{"formula": "methylated amorphous SiO2 as a model for SiOCH, with 2.8 Si–CH3 nm⁻² and 1.4 OH nm⁻²", "case": "dicarbonyl(methylcyclopentadienyl)(nitrosyl)molybdenum adsorbed, A = 1.45 nm², P = 10 Pa", "xc": "transition-state theory on HSE06-D3(BJ)//r2SCAN+rVV10", "remark": "not checked against measurements; one patch of a glass that a learned potential made; the slab may have a lower form", "log10 of the equilibrium fractional coverage by the intact molecule, ignoring reactions (250 °C)": -6.6}
{"formula": "Ru(0001) (clean surface)", "case": "tetraisopropoxohafnium adsorbed on a full inhibitor layer of (dimethylamino)trimethylsilane (bound by SiMe3(NMe2) → SiC5H14N* + ½ H2; 1.9 per nm²), A = 1.57 nm², P = 10 Pa", "xc": "transition-state theory on optB88-vdW//r2SCAN+rVV10", "remark": "not checked against measurements; with estimated vibrations", "log10 of the equilibrium fractional coverage by the intact molecule, ignoring reactions (250 °C)": -9.5}
{"formula": "amorphous Si3N4 with 4.3 NH2 and 4.3 NH per nm²", "case": "MoF6 adsorbed on a full inhibitor layer of acetic acid (bound by AcOH + NH2* → C2H3O2* + NH3; 4.3 per nm²), less one molecule per cell,, 1.16 nm² cell, gas at 10 Pa", "xc": "transition-state theory on optB88-vdW//r2SCAN+rVV10", "remark": "not checked against measurements; one patch of a glass that a learned potential made; the slab has a lower form; with estimated vibrations", "log10 of the equilibrium fractional coverage by the intact molecule, ignoring reactions (400 °C)": -7.4}